DFT results

With r2SCAN meta-GGA, we obtain for CaSc2Au3 [P4/mmm, no. 123] (in the CaY2Au3 lattice) a computed Eg of 0.00 eV.

With CAM-B3LYP, we obtain for Sc2Ge2S7 [C2/m] a computed Eg of 4.12 eV.

With LC-ωPBE, we obtain for BaSrCa2O2S2 [P3m1, no. 156] a computed Eg of 9.31 eV.

Calculations on BTe [R-3m] with DFT-LDA yield a computed Eg of 1.32 eV.